First-principles data

Calculations on a defect pair of a substitutional zinc impurity and an interstitial iron atom (Zn(Si)–Feᵢ) in Si (charge 0, spin 2, about Cs symmetry, nucleus: Si with 4 Si at 2.36 to 2.41 Å and 1 Fe at 2.75 Å, 2.75 Å from the atom with the most spin) with DD-PBE0 on HSE06 geometries (remark: the isotropic part lacks core polarization) yield a ²⁹Si isotropic hf coupling (Axx + Ayy + Azz)/3 of -6.19 MHz and a ²⁹Si anisotropic HFCC A_aniso (A∥ = A_iso + 2A_aniso) of -1.16 MHz. Calculations on a defect pair of nitrogen on the carbon site and oxygen on the carbon site (NC–OC) in 4H-SiC in P6₃mc (4H polytype, charge 0, spin 1/2, on the hexagonal site of C and the quasi-cubic site of C, about Cs symmetry, nucleus: Si with 2 C at 1.87 Å and 1 Si at 2.47 Å, with the most spin) with PBEsol on HSE06 geometries (remark: this charge is never the stable one; the isotropic part lacks core polarization) yield a ²⁹Si isotropic hf coupling (Axx + Ayy + Azz)/3 of -552 MHz and a ²⁹Si anisotropic HFCC A_aniso (A∥ = A_iso + 2A_aniso) of -49.3 MHz. Calculations on Ti on Si's site next to a vacancy of N in β-Si3N4 in P63/m (charge -3, spin 1, on the N site with 3 Si at a mean 1.74 Å, about Cs symmetry, nucleus: Si with 4 N at 1.66 to 1.76 Å, 3.3 Å from the atom with the most spin) with PBEsol on HSE06 geometries (remark: the ground state is unsure; the isotropic part lacks core polarization) yield a ²⁹Si isotropic hf coupling (Axx + Ayy + Azz)/3 of -15.5 MHz and a ²⁹Si anisotropic HFCC A_aniso (A∥ = A_iso + 2A_aniso) of -0.88 MHz. With DD-PBE0 on HSE06 geometries, we obtain for boron on the silicon site (BSi) in quartz (SiO₂) in P3₂21 (charge +1, spin 1, about C2 symmetry, nucleus: Si with 4 O at 1.60 to 1.63 Å, 3.87 Å from the atom with the most spin, mean of 2 alike) (remark: a lower, rearranged state exists; HSE06, which gave the structure, may spread the hole too far; the isotropic part lacks core polarization) a ²⁹Si isotropic hf coupling (Axx + Ayy + Azz)/3 of 0.88 MHz and a ²⁹Si anisotropic HFCC A_aniso (A∥ = A_iso + 2A_aniso) of -0.14 MHz. Calculations on a defect pair of a silicon monovacancy and an interstitial hydrogen atom (V(Si)–Hᵢ) in zinc-blende Si₀.₅Ge₀.₅ (an ordered alloy, charge -2, spin 1/2, about Cs symmetry, nucleus: Si with 4 Ge at 2.40 to 2.43 Å, 4.47 Å from the atom with the most spin, mean of 2 alike) with DD-PBE0 on HSE06 geometries (remark: rough, as it's sensitive to the k-mesh; the isotropic part lacks core polarization) yield a ²⁹Si isotropic hf coupling (Axx + Ayy + Azz)/3 of -7.32 MHz and a ²⁹Si anisotropic HFCC A_aniso (A∥ = A_iso + 2A_aniso) of -1.67 MHz.